orthorhombic Al3Ta3Ti2 [Pmmm, orthorhombic] was studied in DFT (r2SCAN), where its L* equals 78, its CIELAB a* equals 2, its b* equals 3 and its chroma in the CIE L*a*b* colour space equals 4. Within DFT (r2SCAN), Ti3Ru2Ag [P4/mmm] is found to have a L* of 78, a CIELAB a* of 3, a b* of 0.00 and a chroma in the CIE L*a*b* colour space of 3. Within DFT (r2SCAN), Mg2Ni3Si [P63/mmc] is found to have a L* of 79, a CIELAB a* of 2, a b* of 8 and a chroma in the CIE L*a*b* colour space of 9. orthorhombic Ga2MgSiSr [Imm2, orthorhombic] was studied in DFT (r2SCAN), where its L* equals 78, its CIELAB a* equals -1, its b* equals -5 and its chroma in the CIE L*a*b* colour space equals 5. orthorhombic AlCuS4Ti [Imma, orthorhombic] was studied in DFT (r2SCAN), where its L* equals 59, its CIELAB a* equals 9, its b* equals 6 and its chroma in the CIE L*a*b* colour space equals 10. hexagonal CaGeRh3Si [P-6m2, hexagonal] was studied in DFT (r2SCAN), where its L* equals 84, its CIELAB a* equals -5, its b* equals 13 and its chroma in the CIE L*a*b* colour space equals 14. tetragonal LaMg2Rh2 [P4/mbm, tetragonal] was studied in DFT (r2SCAN), where its L* equals 78, its CIELAB a* equals -1, its b* equals -3 and its chroma in the CIE L*a*b* colour space equals 3. Within DFT (r2SCAN), orthorhombic GeSnTm [Cmcm, orthorhombic] is found to have a L* of 77, a CIELAB a* of 4, a b* of 1 and a chroma in the CIE L*a*b* colour space of 4. rhombohedral Au3MgZn3 [R-3, rhombohedral] was studied in DFT (r2SCAN), where its L* equals 86, its CIELAB a* equals 0.00, its b* equals 1 and its chroma in the CIE L*a*b* colour space equals 1. orthorhombic AuRh5Sc6 [Cmmm, orthorhombic] was studied in DFT (r2SCAN), where its L* equals 71, its CIELAB a* equals 9, its b* equals 18 and its chroma in the CIE L*a*b* colour space equals 20. monoclinic Nb2Pd6Rh [C2/m, monoclinic] was studied in DFT (r2SCAN), where its L* equals 82, its CIELAB a* equals 0.00, its b* equals -1 and its chroma in the CIE L*a*b* colour space equals 1. tetragonal LaNi2P4 [I4/mmm, tetragonal] was studied in DFT (r2SCAN), where its L* equals 73, its CIELAB a* equals 1, its b* equals 2 and its chroma in the CIE L*a*b* colour space equals 2. Within r²SCAN+rVV10, monoclinic C10H8Br4Cu2S8 [P2_1/c, monoclinic] is found to have a L* of 44, a CIELAB a* of -1, a b* of -7 and a chroma in the CIE L*a*b* colour space of 7. Within DFT (r2SCAN), orthorhombic BiY6Zn2 [Immm, orthorhombic] is found to have a L* of 76, a CIELAB a* of 2, a b* of 4 and a chroma in the CIE L*a*b* colour space of 5. Within DFT (r2SCAN), hexagonal Co2Ga3RhZr3 [P-62m, hexagonal] is found to have a L* of 79, a CIELAB a* of -1, a b* of 2 and a chroma in the CIE L*a*b* colour space of 2. tetragonal Au3Ga4PdSr2 [P-4m2, tetragonal] was studied in DFT (r2SCAN), where its L* equals 87, its CIELAB a* equals -3, its b* equals 7 and its chroma in the CIE L*a*b* colour space equals 8. Within DFT (r2SCAN), monoclinic In3Pt7 [C2/m, monoclinic] is found to have a L* of 82, a CIELAB a* of 0.00, a b* of 3 and a chroma in the CIE L*a*b* colour space of 3. Within DFT (r2SCAN), tetragonal GeRh2SiSr [P4/nmm, tetragonal] is found to have a L* of 77, a CIELAB a* of 5, a b* of 6 and a chroma in the CIE L*a*b* colour space of 8. Within DFT (r2SCAN), rhombohedral BaCuIr2 [R3m, rhombohedral] is found to have a L* of 72, a CIELAB a* of 0.00, a b* of 0.00 and a chroma in the CIE L*a*b* colour space of 0.00. Within DFT (r2SCAN), orthorhombic PtW [Amm2, orthorhombic] is found to have a L* of 81, a CIELAB a* of 0.00, a b* of 1 and a chroma in the CIE L*a*b* colour space of 1. Within DFT (r2SCAN), monoclinic Ag5F6 [C2/m, monoclinic] is found to have a L* of 29, a CIELAB a* of -1, a b* of -10 and a chroma in the CIE L*a*b* colour space of 10. trigonal Ga2InLaPd2 [P-3m1, trigonal] was studied in DFT (r2SCAN), where its L* equals 76, its CIELAB a* equals -1, its b* equals 10 and its chroma in the CIE L*a*b* colour space equals 10. cubic Cr4GaMnS8 [F-43m, cubic] was studied in DFT (r2SCAN), where its L* equals 61, its CIELAB a* equals -3, its b* equals -3 and its chroma in the CIE L*a*b* colour space equals 4. tetragonal CuTa2W [P4/mmm, tetragonal] was studied in DFT (r2SCAN), where its L* equals 78, its CIELAB a* equals 5, its b* equals 1 and its chroma in the CIE L*a*b* colour space equals 5. PbMgOsO6 [P312] was studied in DFT (r2SCAN), where its L* equals 62, its CIELAB a* equals -3, its b* equals -12 and its chroma in the CIE L*a*b* colour space equals 12. Within r²SCAN+rVV10, monoclinic Br3La6PSi2 [C2/m, monoclinic] is found to have a L* of 57, a CIELAB a* of 2, a b* of -8 and a chroma in the CIE L*a*b* colour space of 8. Within DFT (r2SCAN), orthorhombic Ga3Ni4Y2 [Cmce, orthorhombic] is found to have a L* of 79, a CIELAB a* of 0.00, a b* of 7 and a chroma in the CIE L*a*b* colour space of 7. Within DFT (r2SCAN), monoclinic CuGa5Pd6 [P2/m, monoclinic] is found to have a L* of 76, a CIELAB a* of 7, a b* of 16 and a chroma in the CIE L*a*b* colour space of 18. Within DFT (r2SCAN), hexagonal La5RuSn3 [P6_3/mcm, hexagonal] is found to have a L* of 76, a CIELAB a* of 0.00, a b* of -1 and a chroma in the CIE L*a*b* colour space of 1. hexagonal B4MnTa [P6/mmm, hexagonal] was studied in DFT (r2SCAN), where its L* equals 76, its CIELAB a* equals -2, its b* equals 2 and its chroma in the CIE L*a*b* colour space equals 3. rhombohedral Al8C3N4 [R-3m, rhombohedral] was studied in DFT (r2SCAN), where its L* equals 46, its CIELAB a* equals -3, its b* equals -2 and its chroma in the CIE L*a*b* colour space equals 3. Within DFT (r2SCAN), PtPb4 [P4/nbm] is found to have a L* of 84, a CIELAB a* of 5, a b* of 3 and a chroma in the CIE L*a*b* colour space of 6.